Computed values

According to r2SCAN+rVV10, Cs₂SnAsH (P2₁/m, #11) has a field gradient Vzz (H) of 0.67 ×10²¹ V/m², a field gradient's asymmetry (H) of 0.08, a quadrupole coupling size (H) of 0.047 MHz and a highest NQR line (H) of 0.036 MHz.
According to r²SCAN, Ti₃NbIn₂ (Cmmm, #65) has a field gradient Vzz (Nb) of 4.50 ×10²¹ V/m², a field gradient's asymmetry (Nb) of 0.61, a quadrupole coupling size (Nb) of 34.8 MHz and a highest NQR line (Nb) of 5.62 MHz.